{"compound": "Li2PdAs", "space_group": "F-43m", "method": "r²SCAN", "magnetic moment [μB/atom]": 0.0}
{"compound": "alpha-Cs3Sb2Cl9", "space_group": "P-3m1", "method": "r²SCAN+rVV10", "mass density [g cm⁻³]": 3.55, "formation energy ΔE_cp relative to the most competing phases [meV/atom]": -17, "cohesive energy [eV/atom]": 3.13}